Q: What does PET-MAD-S 1.6 (machine-learned potential) give for the trigonal LaAl$_2$Ge$_2$(11$\bar{2}$0) surface (space group P$\bar{3}$m1, trigonal) (d$_{slab}$ = 6.4 Å)?
A: The surface energy σ is 1.03 J/m^2.

Q: What does SG4 give for the orthorhombic Nb$_3$WMo$_2$(001) surface (space group Imma, orthorhombic) (d$_{slab}$ = 20.3 Å)?
A: The WF is 4.52 eV.

Q: What does HSE06 hybrid DFT give for HfPd14Ag (space group P4/mmm)?
A: The density of states N(E) averaged over approximately E$_F$ ± 0.4 eV is 0.727 states/eV per atom.

Task: estimate the r2SCAN meta-GGA result for the B8 magnesium telluride(11$\bar{2}$0) surface (d$_{slab}$ = 6.3 Å).
Answer: E$_{vac}$ − E$_{VBM}$ 5.66 eV

Q: What does MACE-MPA-0 (machine-learned potential) give for Li2SrO2 (space group P-3m1)?
A: The bulk modulus is 73 GPa.

Task: estimate the MACE-MPA-0 (machine-learned potential) result for Cd4ZrSc3Bi4 (space group I-42m).
Answer: bulk modulus 44 GPa

Q: What does HSE06 hybrid DFT give for monoclinic CsTlF$_2$ (space group C2/m, monoclinic)?
A: The length of lattice vector a is 13.41 Å, the unit cell dimension b is 5.626 Å, the unit-cell edge length c is 6.277 Å, the crystallographic density D$_x$ is 5.912 g/cc, the average nearest-neighbour interatomic distance is 2.539 Å and the lattice parameter β (conventional cell) is 117.1 °.

Q: What does HSE06 hybrid DFT give for neutral antisite iridium on the scandium sublattice (15-fold site) in orthorhombic Sc$_3$IrO (space group Cmcm, orthorhombic) (30 atoms/cell)?
A: The density of states N(E) averaged over approximately E$_F$ ± 0.4 eV is 0.483 states/eV per atom.

Q: What does r2SCAN+rVV10 give for neutral antisite molybdenum on the silver sublattice in tetragonal Mo$_7$Ag (space group P4/mmm, tetragonal) (32 atoms/cell)?
A: The density of states N(E) averaged over approximately E$_F$ ± 0.4 eV is 0.723 states/eV per atom.

Q: What does DFT-LDA give for titanium incorporated on the iridium sublattice (site 1 of 2) in orthorhombic TaIr (space group Pmma, orthorhombic) (site fraction 1/12) (remark: doubtful: it includes the strain energy of another functional's geometry)?
A: The ΔE$_{sub}$ is 1.38 eV.

Q: What does HSE06 hybrid DFT give for the (001) surface of Ca2BN2Cl (space group Pnma) (9.0 Å film)?
A: The E$_{vac}$ − E$_{VBM}$ is 3.49 eV.

Task: estimate the OFR2 result for Se substituting for S (site 2 of 3) in Sr2Hf3S8 (space group C2/m) (1 in 16) (remark: doubtful: it includes the strain energy of another functional's geometry).
Answer: ΔE$_{sub}$ 0.44 eV

Task: estimate the HSE06 hybrid DFT result for a neutral gallium-site vacancy in cubic Mo$_6$PtGa (space group Pm$\bar{3}$, cubic) (32 atoms/cell).
Answer: density of states N(E) averaged over approximately E$_F$ ± 0.4 eV 0.611 states/eV per atom

Task: estimate the revTPSS result for neutral antisite niobium on the gold sublattice in tetragonal NbAu$_2$ (space group I4/mmm, tetragonal) (27 atoms/cell).
Answer: density of states N(E) averaged over approximately E$_F$ ± 0.4 eV 0.680 states/eV per atom

Task: estimate the DFT-LDA result for Sc3Ru2Co (space group Cmmm) (remark: doubtful: it includes the strain energy of another functional's geometry).
Answer: E$_f$ -0.47 eV atom⁻¹

Task: estimate the HSE06 hybrid DFT result for cobalt incorporated on the ruthenium sublattice (site 5 of 7) in trigonal Ru$_7$Rh$_2$Ni (space group P3m1, trigonal) (14.3% Co-doped) (remark: doubtful: the cell isn't fully relaxed).
Answer: density of states N(E) averaged over approximately E$_F$ ± 0.4 eV 0.658 states/eV per atom, spin polarization near E$_F$ -6.65 %, total spin moment m$_s$ of the cell 3.598 μ_B and maximum local spin moment 2.301 μ_B